Q: What does LDA on r2SCAN+rVV10 geometries give for a free-standing (-101) slab of monoclinic (P21/c) HfO2 with 12 cation layers (nothing adsorbed on either face) (remark: not checked against measurements)?
A: The surface energy (mean of both faces) is 1.71 J/m^2, the energy measured from that of the bulk P21/c monoclinic structure is 309.3 meV per cation and the magnitude of the vacuum-level step across the film is 0.00 eV.

Q: What does LDA on r2SCAN+rVV10 geometries give for a free-standing (-111) film of 5 cation layers cut from monoclinic (P21/c) Hf0.5Zr0.5O2 (Hf and Zr in alternate planes, at +3% biaxial strain, bare) (remark: not checked against measurements)?
A: The surface energy (mean of both faces, relative to the equally strained crystal) is 1.45 J/m^2, the energy relative to the unstrained bulk monoclinic (P21/c) phase is 536.5 meV per cation, the parent-crystal energy at the film's strain, referenced to the bulk monoclinic P21/c phase at zero strain is 115.4 meV per cation and the magnitude of the vacuum-level step across the film is 0.01 eV.